DFT results

Crystal  Case  Method  Remark  Result
indium gallium oxide (amorphous, 1 In per 5 Ga)  O atom (bonded to 3 Ga; 2.77 Å from the defect) at an O vacancy holding one H (charge +1; as H on metal; the missing O was bonded to 3 Ga; nearest metals Ga at 1.7 Å, Ga at 2.1 Å, Ga at 2.2 Å, Ga at 3.4 Å and Ga at 3.6 Å)  HSE06 on r2SCAN geometries  such values missed their lab check; a learned potential made the glass; the structure isn't a minimum in HSE06  ¹⁷O QCC (C_Q) 5.34 MHz
indium zinc oxide (amorphous, 5 In per 1 Zn)  O atom (bonded to 4 In; 3.42 Å from the defect) at interstitial H (charge -1; as H on metal; nearest metals In at 1.8 Å, In at 2.1 Å, In at 2.8 Å, In at 3.1 Å and In at 3.2 Å)  HSE06 on r2SCAN geometries  such values missed their lab check; a learned potential made the glass; usually not the lowest form at this charge  ¹⁷O QCC (C_Q) 1.51 MHz
gallium zinc oxide (amorphous, 2 Ga per 1 Zn)  O atom (bonded to 2 Ga and 1 Zn at 1.85 to 1.98 Å), quenched structure 6, no defects  r²SCAN  such values missed their lab check; a learned potential made the glass; the sign means little, as η is near 1  ¹⁷O QCC (C_Q) -5.25 MHz; asymmetry parameter of the nuclear quadrupole interaction 0.99
In-Ga-Zn oxide (amorphous, 1:4:1 metal atomic ratio)  O atom (bonded to 2 In and 2 Ga; 3.32 Å from the defect) at interstitial H (charge +1; as a hydroxyl; nearest metals Zn at 2.5 Å, Ga at 2.6 Å, In at 2.6 Å, Ga at 2.8 Å and Ga at 2.8 Å)  r²SCAN  such values missed their lab check; a learned potential made the glass; includes a lasting rearrangement of the glass  ¹⁷O QCC (C_Q) 1.27 MHz; asymmetry parameter of the nuclear quadrupole interaction 0.73
amorphous In-Ga-Zn oxide (In:Ga:Zn = 1:2:1)  O atom (bonded to 1 In and 3 Zn; 3.48 Å from the defect) at an O vacancy (charge +2; the missing O was bonded to 1 In, 1 Ga and 1 Zn; nearest metals Zn at 2.5 Å, In at 2.8 Å, Ga at 2.9 Å, Ga at 3.2 Å and Zn at 3.3 Å)  HSE06 on r2SCAN geometries  such values missed their lab check; a learned potential made the glass  ¹⁷O QCC (C_Q) 3.36 MHz
indium gallium oxide (amorphous, 3 In per 1 Ga)  O atom (bonded to 2 In and 1 Ga; 3.62 Å from the defect) at an O vacancy holding two H (charge +2; as one H on metal and a hydroxyl; the missing O was bonded to 3 In and 1 Ga; nearest metals Ga at 2.0 Å, In at 2.1 Å, In at 2.2 Å, In at 2.4 Å and In at 3.6 Å)  HSE06 on r2SCAN geometries  such values missed their lab check; a learned potential made the glass  ¹⁷O QCC (C_Q) 4.45 MHz
gallium zinc oxide (amorphous, 1 Ga per 5 Zn)  O atom (bonded to 4 Zn; 3.67 Å from the defect) at an O vacancy (charge +2; the missing O was bonded to 1 Ga and 2 Zn; nearest metals Ga at 1.8 Å, Zn at 2.1 Å, Zn at 2.5 Å, Zn at 3.2 Å and Zn at 3.6 Å)  LAK on r2SCAN geometries  such values missed their lab check; a learned potential made the glass  ¹⁷O QCC (C_Q) 1.67 MHz
In-Ga-Zn oxide (amorphous, 5:1:6 metal atomic ratio)  O atom (bonded to 2 In and 2 Zn; 2.83 Å from the defect) at an O vacancy with one H 3.3 Å away (charge -1; as H on metal; the missing O was bonded to 2 In and 2 Zn; the metals nearest to the vacant site are In at 1.6 Å, Zn at 1.8 Å, Zn at 2.0 Å, Zn at 2.3 Å and Zn at 3.6 Å)  LAK on r2SCAN geometries  such values missed their lab check; a learned potential made the glass; it may ionize in a larger cell; metals trap two of the electrons, and in HSE06 such forms are almost never as stable as charge +1  ¹⁷O QCC (C_Q) -2.57 MHz
amorphous In-Zn oxide (In:Zn = 1:1)  O atom (bonded to 1 In and 3 Zn; 3.61 Å from the defect) at interstitial H (charge -1; as a hydroxyl; nearest metals Zn at 2.5 Å, Zn at 2.6 Å, Zn at 2.7 Å, In at 2.9 Å and Zn at 3.2 Å)  r²SCAN  such values missed their lab check; a learned potential made the glass; it may ionize in a larger cell; metals trap two of the electrons, and in HSE06 such forms are almost never as stable as charge +1  ¹⁷O QCC (C_Q) 3.36 MHz; asymmetry parameter of the nuclear quadrupole interaction 0.76
In-Ga-Zn oxide (amorphous, 5:1:3 metal atomic ratio)  O atom (bonded to 2 In and 2 Zn; 2.84 Å from the defect) at an O vacancy holding two H (charge +2; as one H on metal and a hydroxyl; the missing O was bonded to 2 In, 1 Ga and 1 Zn; nearest metals In at 2.2 Å, Zn at 2.2 Å, In at 2.3 Å, Ga at 2.3 Å and In at 3.4 Å)  LAK on r2SCAN geometries  such values missed their lab check; a learned potential made the glass; the sign means little, as η is near 1  ¹⁷O QCC (C_Q) 2.22 MHz
indium gallium oxide (amorphous, 2 In per 1 Ga)  O atom (bonded to 4 In; 2.89 Å from the defect) at interstitial H (charge -1; as a hydroxyl; nearest metals In at 2.4 Å, Ga at 2.4 Å, In at 2.6 Å, In at 2.6 Å and In at 3.1 Å)  HSE06 on r2SCAN geometries  such values missed their lab check; a learned potential made the glass; metals trap two of the electrons, and in HSE06 such forms are almost never as stable as charge +1; includes a lasting rearrangement of the glass; the sign means little, as η is near 1  ¹⁷O QCC (C_Q) 2.97 MHz
In-Ga-Zn oxide (amorphous, 4:2:3 metal atomic ratio)  O atom (bonded to 1 Ga and 2 Zn; 3.49 Å from the defect) at an O vacancy (charge 0; the missing O was bonded to 1 In, 1 Ga and 1 Zn; nearest metals Ga at 1.7 Å, Zn at 1.9 Å, In at 2.4 Å, Zn at 3.0 Å and Zn at 3.5 Å)  r²SCAN  such values missed their lab check; a learned potential made the glass  ¹⁷O QCC (C_Q) 3.40 MHz; asymmetry parameter of the nuclear quadrupole interaction 0.72